Simulation summary

Crystal  System  Functional  Remark  C_Q(⁶⁷Zn) [MHz]
InGaZnO₄ (amorphous, low density, 5.53 g/cm³)  Zn atom (bonded to 4 O at 1.94 to 2.09 Å), defect-free, quenched sample 3  LAK on r²SCAN geometries  such values missed their lab check; a learned potential made the glass  21.0